triclinic IrO$_3$F [No. 2] was studied in r2SCAN+rVV10, where its density equals 6.87 g/cc, its decomposition energy ΔE$_d$ (compound minus competing phases) equals 15 meV atom⁻¹, its cohesive energy equals 4.29 eV atom⁻¹ and its Fermi-level density of states equals 0.46 per eV per atom.